Simulation summary

tetragonal CaLa2Pt2 (P4/mbm, no. 127), (100)-oriented surface, 7.9 Å film by r2SCAN+SOC => E_vac − EF 2.7 eV
In2HfO5, (001) film, about 11 Å thick (on the ordered crystal's own axes), with V for the outermost In by DFT (PBEsol) => E_vac − EF 3.9 eV
tetragonal WPt5Zn4 (P4/mmm, no. 123), (110)-oriented surface, 7.9 Å film by DFT (r2SCAN) => E_vac − EF 4.8 eV
tetragonal La3Cu2Zn (P4/mmm, no. 123), (110)-oriented surface, 5.1 Å film by vdW-DF3-opt2 => E_vac − EF 3.0 eV
Ba3Al2Sn2, film with its surfaces parallel to the (100) planes, about 11 Å thick, with In for the outermost Al by DFT (r2SCAN) => E_vac − EF 3.3 eV
tetragonal Zr4TaN4 (I4/m, no. 87), (001)-oriented surface, 9.2 Å film by optPBE-vdW => E_vac − EF 3.2 eV
rhombohedral ScZrP2 (R-3m, no. 166), (11-20)-oriented surface, 5.5 Å film by DFT (r2SCAN) => E_vac − EF 4.0 eV
Fe5AlSi4 (P4/mmm), (110) surface, 7.8 Å film by DFT (LDA) => E_vac − EF 5.0 eV
hexagonal V2WB6 (P6/mmm, no. 191), (10-10)-oriented surface, 4.5 Å film by DFT (PBEsol) => E_vac − EF 5.5 eV
WMoS4, vanadium incorporated on the Mo sublattice in a sheet, 1 in 6 by hybrid DFT (HSE06) => E_vac − EF 6.1 eV
InAuZrTe3, film with its surfaces parallel to the (010) planes, about 8 Å thick (on the ordered crystal's own axes), with Tl for the outermost In by HSE12s => E_vac − EF 3.7 eV
tetragonal MoPd3 (I4/mmm, no. 139), (100)-oriented surface, 5.7 Å film by DFT (r2SCAN) => E_vac − EF 4.7 eV
SbSe2 (P-3m1), sheet, 1 layer by r2SCAN+rVV10 => E_vac − EF 5.4 eV
monoclinic Zr2Ti3Ge4 (P2_1/c, no. 14), (010)-oriented surface, 10.3 Å film by DFT (LDA) => E_vac − EF 3.5 eV
Hf2Si (I4/mcm), (100) surface, 6.5 Å film by DFT (LDA) => E_vac − EF 2.7 eV
alpha-WB (I4_1/amd, no. 141), (100)-oriented surface, 6.2 Å film by DFT (PBEsol) => E_vac − EF 4.7 eV
hexagonal MgCuP (P6_3mc, no. 186), (10-10)-oriented surface, 3.4 Å film by DFT (r2SCAN) (remark: doubtful) => E_vac − EF 4.0 eV
monoclinic HfVS2Se2 (Pm, no. 6), 2D slab, 2 layers by HSE06+D3(BJ) (remark: doubtful) => E_vac − EF 6.2 eV
rhombohedral Rh2Pd3 (R-3m, no. 166), (10-11)-oriented surface, 9.4 Å film by DFT (r2SCAN) => E_vac − EF 4.9 eV
MnAl5 (P-62m), (10-10) surface, 16.2 Å film by r2SCAN-L => E_vac − EF 3.8 eV
trigonal MgLaAu2Zn2 (P-3m1, no. 164), (11-20)-oriented surface, 8.9 Å film by DFT (PBEsol) => E_vac − EF 4.0 eV
CaRuAsF (P4/nmm), (100) surface, 8.1 Å film by hybrid DFT (HSE06) (remark: doubtful) => E_vac − EF 3.8 eV
Nb5S4 (I4/m), (101) surface, 9.3 Å film by DFT (PBEsol) => E_vac − EF 3.7 eV
tetragonal Sr4Mg3Al (P4/mmm, no. 123), (110)-oriented surface, 8.6 Å film by DFT (r2SCAN) => E_vac − EF 2.9 eV